Computed values

a 3-layer stack of WSe2 in AbA CaC AbA stacking, sites lettered from the bottom, anions in capitals, doped by two symmetric gates, carriers at 300 K, atoms held fixed, steps are vacuum above minus below, each extrapolated to the plane midway between the outermost atoms by rev-vdW-DF2 (remark: the same calculation in r2SCAN+rVV10 missed its lab check) => Δφ (3×10¹³ holes/cm²) 0.0 mV, Δφ (1×10¹³ holes/cm²) 0.0 mV, Δφ (0.3×10¹³ holes/cm²) 0.0 mV, potential step ΔV at zero doping 0.0 mV, potential step ΔV at 0.3×10¹³ cm⁻² electron doping 0.0 mV, potential step ΔV at 1×10¹³ cm⁻² electron doping 0.0 mV